| compound | space group | case | functional | remark | result |
|---|---|---|---|---|---|
| ScCu4In | F-43m | after r2SCAN structural relaxation | r2SCAN + Boltzmann transport with a constant mean free path | this method missed its lab check; the mean Hall coefficient's sign depends on the scattering that is assumed; the bands' parts of the mean Hall coefficient nearly cancel, so unequal scattering could change even its sign | ordinary weak-field Hall coefficient at 295 K (negative if electron-like) 17.2 ×10⁻¹⁰ m³/C |
| PF3⁻ + RhCl fragmentation channel of gas-phase RhCl(PF3)⁻ | - | - | ωB97M-V//ωB97X-D3(BJ) | not checked against measurements | dissociation energy at 0 K 5.04 eV |